{"compound": "TlSiS3", "space_group": "P-31m", "system": "+1.5% biaxial strain in the (0001) plane", "method": "r2SCAN+D3(BJ)", "lattice constant a [Å]": 6.416, "lattice constant c [Å]": 6.498, "density [g/cm³]": 4.711, "mean distance to the nearest neighbour [Å]": 2.264, "shortest distance from Si to its first shell of neighbours [Å]": 2.134, "longest distance from Si to its first shell of neighbours [Å]": 2.295}
{"compound": "NbNiRhAl3", "space_group": "I4/mmm", "method": "r2SCAN-L", "volume [Å³/atom]": 14.0}
{"compound": "TiTaAu", "space_group": "P4/nmm", "method": "SevenNet-0 (machine-learned potential)", "volume [Å³/atom]": 17.6}
{"compound": "BaSrW2O8", "space_group": "I-4", "method": "DFT (PBEsol)", "hole mass (harmonic mean over directions) [m_e]": 2.592, "shear modulus (Hill average) [GPa]": 28.45, "Young's modulus (Hill average) [GPa]": 74.69, "highest zone-centre vibration of the computed cell [cm⁻¹]": 920.0, "energy of mixing from BaWO4 and SrWO4 in the I41/a structure [meV/atom]": 8.730, "Poisson's ratio (Hill average)": 0.312}
{"compound": "Mg2Ga", "space_group": "P-62m", "method": "TPSS", "remark": "doubtful: it includes the strain energy of another functional's geometry", "energy of formation [eV/atom]": -0.16, "experiment": "Mg2Ga (P-62c): formation enthalpy = -27.2 kJ/mol (derived from measured fusion and liquid mixing enthalpies, fusion and mixing calorimetry)"}
{"compound": "Zn4OTe3", "space_group": "P-43m", "system": "+1.5% biaxial strain in the (001) plane", "method": "DFT (PBEsol)", "remark": "without LO-TO splitting", "top optical phonon [cm-1]": 333}
{"compound": "La2IBr5", "space_group": "Cm", "method": "HSE06+D3(BJ)", "mean electron mass [m_e]": 0.94}
{"compound": "1T-HfS2", "space_group": "P-3m1", "system": "+3.6% shear strain between [1-100] and [11-20]", "method": "r2SCAN+D3(BJ)", "energy relative to the unstrained cell [meV/atom]": 5.659, "shear stress [GPa]": 2.272}
{"compound": "Zn2Hg2SeTe3", "space_group": "Pmm2", "method": "PET-OMat-S (machine-learned potential)", "energy of formation [eV/atom]": -0.33}
{"compound": "PtPdPb4", "space_group": "P4/mmm", "method": "hybrid DFT (HSE06)", "density of states within about 0.2 eV of the Fermi level [states/eV per atom]": 0.405}
{"compound": "FrRbSe2S2", "space_group": "C2/m", "method": "hybrid DFT (HSE06)", "computed band gap [eV]": 0.00}
{"compound": "Ga2AlAsSeS2", "space_group": "Cm", "method": "DFT (PBEsol)", "energy of formation [eV/atom]": -0.62}
{"compound": "Cs2Rb2OIBr", "space_group": "I4mm", "method": "DFT (r2SCAN)", "static permittivity": 7.4}
{"compound": "NbTiSi", "space_group": "P-62m", "method": "DFT (PBEsol)", "lowest optical phonon at the zone centre (negative if imaginary) [cm⁻¹]": 148.6}
{"compound": "NiCuIn4", "space_group": "P4/mmm", "system": "at 6 GPa", "method": "DFT (LDA)", "lowest optical phonon at the zone centre (negative if imaginary) [cm⁻¹]": 88.23}
{"compound": "Li2SrGeSe2S2", "space_group": "Fmm2", "method": "DFT (r2SCAN)", "lowest optical phonon at the zone centre (negative if imaginary) [cm⁻¹]": 85.32}